DFT results

Crystal & Space group & System & Method & Remark & Result \\
\hline
tetragonal Ti$_3$Ta$_2$NbRu$_6$ & P4mm & neutral Ru antisite on the Ti site (site 3 of 3), 24-atom simulation cell, with respect to the elemental phases & r2SCAN+rVV10 & doubtful: it includes the strain energy of another functional's geometry & formation energy 2.51 eV \\
monoclinic GeSi$_5$ & Pm & Al incorporated on the Ge sublattice, site fraction 1/8 & HSE06 & doubtful & substitution energy 0.87 eV \\
tetragonal ScHf$_2$NbO$_8$ & I-4 & neutral O vacancy (3-fold site), 24-atom simulation cell, with respect to the elemental phases & BEEF-vdW & doubtful: it includes the strain energy of another functional's geometry & formation energy 6.07 eV \\
tetragonal Pd$_2$Ni & I4/mmm & - & PBEsol & - & bulk modulus 206 GPa \\